nickel copper germanide (Ni2CuGe4) (R-3m) | DFT-r2SCAN | energy of formation -0.1 eV/atom
intermetallic MnAgAl2 (P4/mmm), (1 1 0) surface, 7.9 Å film | DFT (LDA) | calculated band gap 0.0 eV
Ge5C3 (I-42m) | PET-OMAD-S+D3(BJ) (machine-learned potential) | energy of formation 0.5 eV/atom
intermetallic SrRh2Ga2 (I4/mmm), (1 0 0) surface, 8.6 Å film | DFT-r2SCAN | mean distance to the nearest neighbour 2.587 Å | distance between the film's outermost nuclei 6.630 Å | shortest distance between two atoms 2.396 Å
tungsten tin sulfide (WSnS4) (Cm), Fe dopant on a W site (Fe_W), 1 in 6 | rVV10 | density of states within about 0.4 eV of the Fermi level 0.388 states/eV per atom | spin polarisation near the Fermi level -0.75 % | net spin moment of the cell 0.785 μB | largest spin moment on one atom 1.186 μB
TiSnS3Se, neutral Sn antisite on the Ti site (Sn_Ti) (next to 4 S and 2 Se) in a sheet, 36-atom cell | GAM (remark: doubtful) | electron affinity 5.5 eV
filled skutterudite BaOs4Sb12, neutral Os monovacancy (V_Os), 34-atom cell, from the pure elements | PET-OMAD-S (machine-learned potential) | defect formation energy 1.2 eV
lutetium iron sulfide (Lu2FeS4) (Fd-3m), Al dopant on a Fe site (Al_Fe), 1 in 4 | DFT-HSE06 | density of states within about 0.4 eV of the Fermi level 0.151 states/eV per atom | spin polarisation near the Fermi level -52.06 % | net spin moment of the cell 11.74 μB | largest spin moment on one atom 3.599 μB